Al6ScY2 [P6/mmm]
functional: r2SCAN
yttrium 4d occupation number per atom: 2.4
centre of gravity of the occupied Y 4d states with respect to the Fermi energy: -2.11 eV
scandium 3d occupation number per atom: 1.9
centre of gravity of the occupied Sc 3d states with respect to the Fermi energy: -1.58 eV
aluminum 3p occupation number per atom: 2.2
centre of gravity of the occupied Al 3p states with respect to the Fermi energy: -2.90 eV

C6H6ClN3 [P21/c]
functional: r2SCAN+rVV10
carbon 2p occupation number per atom: 2.5
occupied C 2p band centre relative to the VBM: -5.36 eV
hydrogen 1s occupation number per atom: 0.6
occupied H 1s band centre relative to the VBM: -6.77 eV
nitrogen 2p occupation number per atom: 3.6
occupied N 2p band centre relative to the VBM: -4.97 eV